First-principles data

r2SCAN shifted to the HSE06 gap run on Cu3TaSe2S2 (space group Cmm2) finished: refractive index at 589 nm (along a) = 2.78, refractive index at 589 nm (along b) = 2.71, refractive index at 589 nm (along c) = 2.73
r2SCAN+rVV10 shifted to the HSE06 gap run on hexagonal C9H14AgN5S3 (space group P63/m, hexagonal) finished: refractive index at 589 nm (across c) = 2.01, refractive index at 589 nm (along c) = 1.77
r2SCAN shifted to the HSE06 gap run on triclinic FrAg3F6 (space group P1, triclinic) finished: refractive index at 589 nm (at 46° from b) = 2.16, refractive index at 589 nm (at 46° from c) = 2.46, refractive index at 589 nm (at 44° from a) = 3.83
r2SCAN+rVV10 shifted to the HSE06 gap run on monoclinic YPuNBr3 (space group C2/m, monoclinic) finished: refractive index at 589 nm (at 24° from a) = 2.10, refractive index at 589 nm (at 55° from c) = 2.22, refractive index at 589 nm (along b) = 2.32